{"formula": "monoclinic intermetallic Mg2CdSc6In3", "sg": "C2/m, no. 12", "xc": "PET-MAD-S 1.6 (machine-learned potential)", "remark": "doubtful: the cell and its end members may not have kept one structure", "alloy formation enthalpy from the P4/mmm parent compounds MgSc2In and CdSc2In [meV/atom]": 5.399}